## Co2WSi3 (space group P-4m2), neutral Co-on-Si antisite (site 2 of 3), 24-atom cell
mTASK results
remark: doubtful: the moment doesn't fit the electron count, so bands are partly filled on this k-mesh
total magnetic moment per cell: 3.273 μ_B
maximum site-projected spin moment: 2.218 μ_B

## Sb2Se2Te (space group #160), Re at the Sb position (next to 6 Se), dopant: Re, 12.5%
BEEF-vdW results
total magnetic moment per cell: 2.001 μ_B
maximum site-projected spin moment: 1.310 μ_B